Computed values

| Formula | Space group | Case | Theory | Remark | Result |
|---|---|---|---|---|---|
| 2H-WSe2 (P63/mmc) with Si on 2.08% of the Se sites (6.7×10²⁰ cm⁻³) | - | bulk layered crystal, periodic array of neutral dopants, at the undoped r2SCAN+rVV10 lattice, no spin-orbit coupling | TASK on r²SCAN+rVV10 geometries | not checked against measurements | theoretical mean energy of the Si p level in the gap above the valence band edge 0.86 eV; theoretical lower bound of the Si p defect band in the gap, referenced to the VB edge 0.81 eV; theoretical top of the in-gap Si p band, measured from the valence band maximum 0.99 eV; filling fraction of the gap level with Si p character 0.0 %; Si-projected weight of the Si p-derived gap state 27 % |
| amorphous Ga2O3 | - | O atom (bonded to 4 Ga; to 3 Ga without the defect; 2.29 Å from the defect) at interstitial H (charge -1; as H on metal; nearest metals Ga at 1.6 Å, Ga at 1.8 Å, Ga at 2.8 Å, Ga at 2.8 Å and Ga at 3.0 Å) | r2SCAN | not checked against measurements; a learned potential made the glass; usually not the lowest form at this charge; includes a lasting rearrangement of the glass; without the cell's charged background, about 0.2 eV higher per unit of positive charge; with the core hole its sign may differ | O 1s binding energy shift in the initial-state approximation, relative to the O mean in the pristine film 0.16 eV; O 1s BE shift (initial state only, same atom, defective minus pristine) 0.07 eV |
| wurtzite AlN | - | Sr_Al defect, charge +2, spin 3/2, about Cs symmetry, nucleus: N with 4 Al at 1.85 to 1.91 Å, 2.78 Å from the atom with the most spin, mean of 2 alike | r²SCAN on HSE06 geometries | the ground state is unsure; the sign means little, as η is near 1 | ¹⁴N NQCC 0.12 MHz |
| monoclinic ZrO2 | P21/c | Al on Zr's site next to C on O's site, charge +2, spin 1/2, on the O site with 3 Zr at a mean 2.09 Å, about C1 symmetry, nucleus: Zr with 6 O at 2.02 to 2.29 Å and 1 C at 2.63 Å, 2.63 Å from the atom with the most spin | HSE06 | the isotropic part is numerically unsure by about 3 MHz; the isotropic part lacks core polarization | smallest-magnitude principal value of the ⁹¹Zr hyperfine tensor -6.85 MHz; zirconium-91 principal hyperfine coupling (intermediate in magnitude) 13.6 MHz; largest-magnitude principal value of the ⁹¹Zr hyperfine tensor 20.5 MHz |
| an O vacancy with added H near the interface of amorphous SiO2 on β-Ga2O3(-201) | - | 1.0 Å into the β-Ga2O3 from interface 1 | r2SCAN | one site in one model; the passivant doesn't stay bonded at the defect; an unsure charge correction; its depth differs with its charge; the same calculation in HSE06 missed its lab check | (+3/+1) charge-state transition level above the valence-band edge of β-Ga2O3 1.90 eV |
| 3C-SiC | - | Cr_C defect, charge state +2, 2 unpaired electrons, off-site Cr resembling a vacancy-interstitial pair | r²SCAN + T-matrix | not checked against measurements; the defect's scattering is probably a little low; a charged defect's resonance can depend on the cell's size; leaves out scattering by the defect's spin or reorientation; rough, as a distortion around the defect is nearly unstable; the force constants are rough | lowest resonance frequency of phonon scattering from scattering phase shifts, sharp and broad resonances alike 2.9 THz |
| amorphous Ga-Zn oxide (Ga:Zn = 5:1) | - | Ga atom (bonded to 5 O; 3.68 Å from the defect) at an O vacancy holding one H (charge +1; as H on metal; the missing O was bonded to 3 Ga and 1 Zn; nearest metals Ga at 1.7 Å, Ga at 2.1 Å, Ga at 2.3 Å, Zn at 2.8 Å and Ga at 3.5 Å) | LAK on r²SCAN geometries | such values missed their lab check; a learned potential made the glass | gallium-71 quadrupolar coupling C_Q 13.8 MHz |
| Mg/W co-doped tetragonal HfO2 (P42/nmc) with 6.25% Mg and 6.25% W on the cation sites | - | cell and ions relaxed to zero stress, single Hf28Mg2W2O64 SQS cell | r²SCAN+rVV10 | not checked against measurements; the tetragonal cell is distorted, and is tetragonal only on average | Hill average of the bulk modulus, K_H 167 GPa; modulus of rigidity (Hill average) 50 GPa |
| Ga/P-codoped Hf0.5Zr0.5O2 in the antipolar Pbca phase, 3.12 cation% Ga and 3.12 cation% P | - | cell and ions relaxed to zero stress, single Hf15Zr15GaPO64 SQS cell | LDA | not checked against measurements | smallest of the three pseudocubic lattice parameters 4.966 Å; intermediate axis length of the pseudocubic unit cell 5.024 Å; pseudocubic long-axis length 5.190 Å |
| HN(CH3)2 adsorbed on Al-terminated γ-TiAl(110) precovered with 17.5 Al per nm² | - | 1.37 nm² cell | rev-vdW-DF2 | this method missed its lab check on clean surfaces | adsorption energy (negative values indicate binding) -1.11 eV; E_ads − E_ads(clean surface), positive if weaker 0.05 eV |
| Ga(CH3)F2 + HF → GaF3 + CH4 (gas-phase protonolysis) | - | - | PW6B95-D3(BJ)//ωB97X-D3(BJ) | - | enthalpy change of the reaction at 298 K -56.2 kJ mol⁻¹ |
| V_O–F pair near the Al2O3/GaN(0001) heterointerface | - | a-Al2O3/GaN(0001) Ga-face, interface 1, 4.8 Å into the a-Al2O3 | r2SCAN | one site in one model; not checked against measurements | F passivation (binding) energy vs. interstitial F at 5.2 Å depth in amorphous Al2O3, E_C − E_F = 0 in GaN, positive if bound 0.90 eV |
| a C dangling bond (backed by three Si) with added H near the interface of nitrided SiO2 on 4H-SiC(11-20) | - | 0.8 Å into the 4H-SiC from interface 1 | HSE06 | one site in one model; shallow levels aren't counted; a lower structure may be missing | energetically favoured defect charge q throughout the energy gap of 4H-SiC 0.00 e |
| Zn at the Σ9 (114)[1-10] symmetric tilt grain boundary in bcc W | - | one solute atom per 0.85 nm² | RPBE | the same calculation in r2SCAN missed its lab check | solute segregation energy to the lowest-energy site from a substitutional site in bulk W (negative if bound) -0.76 eV |
| amorphous In-Zn-O with In:Zn = 1:2 | - | O atom (bonded to 1 In and 2 Zn; 2.53 Å from the defect) at an O vacancy with two H 4.1 and 4.2 Å away (charge 0; as two H on metals; the missing O was bonded to 4 In; the metals nearest to the vacant site are In at 2.3 Å, In at 2.6 Å, In at 2.6 Å, In at 2.8 Å and Zn at 3.0 Å) | r2SCAN | such values missed their lab check; a learned potential made the glass | ¹⁷O QCC (C_Q) 4.17 MHz; EFG tensor asymmetry 0.47 |
| bare Cu(111) slab | - | surface Cu atom (bonded to 9 Cu, and to O of the adsorbate; 0.1 Å above the adsorbate-free surface's top heavy atom; one of 2 alike) beside intact adsorbed Si(OMe)4, surface coverage 1.14 nm⁻² | r²SCAN ΔSCF on r²SCAN+rVV10 geometries | its lab check passed, but had no case like this | Cu 2p3/2 core-level binding energy (CLBE, Fermi-level reference, aligned to one measured peak) 932.46 eV; Cu 2p3/2 BE shift from the substrate signal -0.34 eV; Cu 2p3/2 CLS in the initial-state approximation, relative to the substrate peak -0.40 eV; screening component of the substrate-referenced copper 2p3/2 binding-energy shift 0.06 eV |
| gaseous Cr(CO)4(SMe2) | - | name: tetracarbonyl(dimethyl sulfide)chromium | PBE0-D3(BJ)//ωB97X-D3(BJ) | not checked against measurements; the double hybrid and the other functionals disagree; a ground state's spin is unsure | ionization energy (adiabatic) 7.00 eV |
| initially bare cubic TaN(100), after replacing 2.6 N per nm² by 3 Cl each | - | removal of one surface atom as TaCl5(g), 0.77 nm² cell | rev-vdW-DF2//r²SCAN+rVV10 | not checked against measurements; an upper bound; r2SCAN+rVV10's magnetism here may be an artefact; the starting surface has a lower form | ΔE_removal at the most favorable site found, with any ligands drawn from the surface 6.14 eV |
| bare InP (110) substrate | - | surface P atom (bonded to H and 3 In; 0.4 Å below the adsorbate-free surface's top heavy atom) beside the adsorbed product of the step MeOH → OMe* + H* (MeOH dissociates at a bond to H), surface coverage 0.68 nm⁻² | PBEsol ΔSCF on r²SCAN+rVV10 geometries | its lab check passed, but had no case like this; the product may have lower forms | P 2p3/2 BE (vs. E_vac of the adsorbate-free surface, one-point calibration to experiment) 134.16 eV; P 2p3/2 BE shift from the substrate signal 0.65 eV |
| RhSi (rhodium silicide) | Pnma | interstitial Ar diffusion, Ar substitutional on a Si site by kick-out in the ground state, highest saddle of [010] migration, Ar coordinated by 2 Rh + 3 Si, host Si atoms off their lattice sites | r2SCAN | rough, from a coarse k-mesh | relaxation volume ΔV_rel 28.5 Å3 |
| initially bare Si(111), with adatoms and rest atoms (2×2), then modified (added H: 2.6 per nm²) | - | recoil ejection of SiH from the surface, SiH recoiling as a unit along the outward normal, bound to the surface by 3 Si–Si bonds, its Si initially 2.86 Å below the uppermost atom, 1.54 nm² supercell at 0 K | r²SCAN+rVV10 on r²SCAN geometries | the same calculation in r2SCAN missed its lab check on differences between elements' cohesive energies | E_removal (neutral SiH to infinite separation, unrelaxed) 7.16 eV |
| polar orthorhombic (Pca21) ZrO2 with Si on 3.12% of the cation sites and Sn on 3.12% of the cation sites | - | stress-free, one quasi-random Zr30SiSnO64 cell, uniform polarization reversal through the tetragonal structure | HSE06 on r²SCAN+rVV10 geometries | - | theoretical band gap (at the transition state) 5.34 eV |
| α-GaN | - | Fe_Ga-Sn_Ga, charge 0, spin 2, about Cs symmetry, nucleus: Ga with 4 N at 1.92 to 1.96 Å, 3.26 Å from the atom with the most spin, mean of 2 alike | r²SCAN on HSE06 geometries | - | ⁶⁹Ga nuclear quadrupole coupling eQV_zz/h 6.19 MHz; net spin within the atom's Voronoi cell 0.004 electrons |
| amorphous In-Ga-Zn oxide (In:Ga:Zn = 2:1:2) | - | O atom (bonded to 1 Ga and 3 Zn; 3.14 Å from the defect) at an O vacancy holding one H (charge +1; as H on metal; the missing O was bonded to 1 Ga and 3 Zn; nearest metals Zn at 2.0 Å, Zn at 2.2 Å, Ga at 2.3 Å, Zn at 2.7 Å and Zn at 3.3 Å) | r2SCAN | such values missed their lab check; a learned potential made the glass; the sign means little, as η is near 1 | ¹⁷O QCC (C_Q) -2.95 MHz; EFG tensor asymmetry 0.98 |